Simulation summary

## Lu2CBr2 (R-3m)
r2SCAN+rVV10 results
field gradient Vzz (Lu): 2.87 ×10²¹ V/m²
field gradient's asymmetry (Lu): 0.00
quadrupole coupling size (Lu): 242 MHz
highest NQR line (Lu): 52.0 MHz
field gradient Vzz (C): 0.113 ×10²¹ V/m²
field gradient's asymmetry (C): 0.00

## GaGd (Cmcm)
r²SCAN results
field gradient Vzz (Gd): 2.49 ×10²¹ V/m²
field gradient's asymmetry (Gd): 0.60
quadrupole coupling size (Gd): 76.4 MHz
highest NQR line (Gd): 40.5 MHz
field gradient Vzz (Ga): 1.04 ×10²¹ V/m²
field gradient's asymmetry (Ga): 0.39